{"formula": "initially clean Al(111) with 1.2 F atoms added per nm²", "case": "recoil ejection of AlF from the surface, AlF group with 6 Al–Al bonds to the solid and its Al at 1.69 Å below the outermost atom, launched as a whole with 2.57 eV along the outward normal, 0.83 nm² surface cell, T = 0 K, single trajectory", "xc": "r2SCAN molecular dynamics", "normal translational energy of AlF at t = 16.17 fs [eV]": 2.45, "normal translational energy of AlF at t = 33.45 fs [eV]": 1.99, "normal translational energy of AlF at t = 52.62 fs [eV]": 1.33, "normal translational energy of AlF at t = 75.51 fs [eV]": 0.74, "normal translational energy of AlF at t = 108.2 fs [eV]": 0.35, "normal translational energy of AlF at t = 157.23 fs [eV]": 0.18}